DFT results

Crystal  Symmetry  Case  Method  Mean atomic volume [Å^3/atom]
hexagonal Cr2MoN4V  #187  -  MACE-MPA-0 (machine-learned potential)  8.9
monoclinic Ge3Ni4Si  #6  (010) plane strained biaxially by +1.5%  LDA  12.5